Simulation summary

- orthorhombic Sb3AlAs4 (Pmm2), same cell size and shape as In3AlAs4: DFT-LDA electronic density of states near the Fermi level (within about 0.2 eV) 0.378 states/eV per atom